Calculated properties

## La2IrSn8 (P4/mmm, no. 123), 193Ir Mössbauer parameters
DFT (r2SCAN) results
Ir isomer shift relative to Ir metal: -0.98 mm/s

## Sr2Pd4SnSi3 (P-4m2)
DFT (r2SCAN) results
reflectance at a wavelength of 450 nm: 53 %
reflectance at a wavelength of 550 nm: 67 %
reflectance at a wavelength of 633 nm: 69 %
reflectance at a wavelength of 650 nm: 70 %

## SrGeN2 (C2/c, no. 15)
DFT (r2SCAN) results
average QTAIM charge of Sr: 1.52 e
average QTAIM charge of Ge: 1.95 e
average QTAIM charge of N: -1.74 e

## Pu2RuPt3Si4 (P-4m2, no. 115)
DFT (r2SCAN) results
net magnetization: 0.00 Bohr magnetons per atom

## ZrPd8Ga2 (C2/m, no. 12)
DFT (r2SCAN) results
electric field gradient Vzz at Zr: 1.39 ×10²¹ V/m²
electric field gradient asymmetry η at the zirconium nucleus: 0.77
Zr NQCC (absolute value): 5.92 MHz
highest pure quadrupole resonance frequency of zirconium: 1.63 MHz
electric field gradient Vzz at Ga: 4.41 ×10²¹ V/m²
electric field gradient asymmetry η at the gallium nucleus: 0.71

## La2Cu2Au3 (Cmcm, no. 63)
DFT (r2SCAN) results
mean Bader basin volume V_Bader of La: 21.7 Å^3
mean Bader basin volume V_Bader of Cu: 15.2 Å^3
mean Bader basin volume V_Bader of Au: 26.2 Å^3

## K2MnGeSe4 (I-42m, no. 121)
r2SCAN+rVV10 results
net magnetization: 0.00 Bohr magnetons per atom

## InOsO4 (P21/c, no. 14)
DFT (r2SCAN) results
volume: 11.8 A^3/atom